Simulation summary

Compound	System	Theory	Remark	Energy change on moving the solute from a substitutional site in bulk NiAl to the segregation site [eV]
Al-site Ag at the [1-10] symmetric tilt Σ3 (111) grain boundary in CsCl-type NiAl	substitutional at the most open Al site, one solute per 0.57 nm²	r2SCAN	not checked against measurements	-0.39